Within hybrid DFT (HSE06), ScPd5Zn4 (101) (P4/mmm) (9.3 Å thick) (remark: doubtful) is found to have a density of states within about 0.2 eV of the Fermi energy of 0.285 states/eV per atom.

Within N12, S substituting for O (3-fold site) in SrTi2Nb2O6 (Cmmm) (1 in 18) is found to have a calculated HOMO-LUMO gap of 0.000 eV.

The Cu(Pt)^0 defect in PtPd6Cu (P4/mmm) (32 atoms/cell) was studied in HSE12, where its density of states within about 0.4 eV of the Fermi energy equals 0.728 states/eV per atom.

Si substituting for Ga in Zr6AuGa (Pm-3) (1 in 4) was studied in hybrid DFT (HSE06), where its substitution energy E_sub equals -0.26 eV.

Within hybrid DFT (HSE06), the Ga(Zn) defect (site 2 of 2) in MgCd2Zn2O5 (Cm) (1/6 substitution) is found to have a substitution energy E_sub of -0.66 eV.

Ga2AlAs3 (100) (C2) (18.0 Å thick) was studied in HSE03, where its calculated band gap equals 1.41 eV.

Te substituting for S (next to 1 Sb) in a sheet of SbS2 (1 in 20) was studied in HSE03 (remark: doubtful: the cells may differ in a second way, such as a distortion that only some of them made, so their differences needn't come from the stated change), where its CBM depth below vacuum equals 3.27 eV.

A (010) surface slab of Sr3PdCu (thickness ≈ 8 Å, indices referred to the ordered cell) was studied in DFT (PBEsol), where its length of lattice vector a equals 7.233 Å, its length of lattice vector b equals 10.85 Å, its average nearest-neighbor distance equals 2.806 Å and its out-of-plane distance between the outermost atoms equals 6.466 Å.

RuNi (11-20) (P3m1) (6.6 Å thick) was studied in hybrid DFT (HSE06), where its work function Φ equals 4.44 eV.

Cs2Rb2K4Pd3PtTe8 (P1) was studied in MACE-MPA-0 (machine-learned potential), where its volume equals 36.3 Å³/atom.

V4W3 (I4/mmm) was studied in PET-OMAD-S (machine-learned potential) (remark: without LO-TO splitting), where its maximum zone-center phonon frequency (no LO-TO splitting) equals 301 cm-1.

Within hybrid DFT (HSE06), FeCo5 (010) (Cmmm) (15.8 Å thick) (remark: doubtful: it includes the strain energy of another functional's geometry) is found to have a surface energy per unit area of 1.89 J/m2.

CdZn4Se2Te3 (11-20) (R3m) (4.2 Å thick) was studied in DFT (PBEsol), where its E_vac − E_VBM equals 5.55 eV.

Within DFT (PBEsol), the Br(Ge) defect in alpha-Ge (1/54 substitution) (remark: doubtful) is found to have a substitution energy E_sub of 1.81 eV.

Within DFT (r2SCAN), Sc2Rh4ZnCd (P4/mmm) is found to have a volume of 15.6 Å³/atom.

Within rev-vdW-DF2, the As(Ge) defect (next to 2 Ge, 2 Ni and 4 Pd) in Pd3NiGe4 (Pm) (1/16 substitution) is found to have a density of states within about 0.4 eV of the Fermi energy of 0.326 states/eV per atom.

The Rh(Cu) defect in BaCu2O2 (I41/amd) (1/12 substitution) was studied in r2SCAN+D3(BJ), where its net spin magnetisation per cell equals 2 μ_B and its highest spin moment of any atom equals 1.100 μ_B.

Within r2SCAN+rVV10, Sn5Te7 (P-3m1) is found to have a length of lattice vector a of 4.272 Å and a unit cell dimension c of 24.09 Å.

The (110) surface of Fe5Co2Pt2Ni (P4mm) (3.8 Å film) was studied in r2SCAN+rVV10, where its total magnetic moment per atom equals 2.12 Bohr magnetons per atom.

Co2PtTe6 (P-31m) was studied in PET-OMat-S (machine-learned potential) (remark: without LO-TO splitting), where its maximum zone-center phonon frequency (no LO-TO splitting) equals 220 cm-1.

Sc6IrTe2 (P31m) was studied in HISS, where its density of states within about 0.4 eV of the Fermi energy equals 0.695 states/eV per atom.

Within DFT (r2SCAN), Ca3SO5 (Imm2) (remark: doubtful) is found to have a reciprocal of the direction-averaged inverse hole effective mass of 3.775 m_e.

ordered GaP0.8As0.2 (100) (I-4m2) (5.8 Å thick) was studied in hybrid DFT (HSE06), where its surface energy per unit area equals 0.87 J/m2.

Within PET-OMAD-S (machine-learned potential), Y2ScZn (P4mm) is found to have a volume of 24.6 Å³/atom.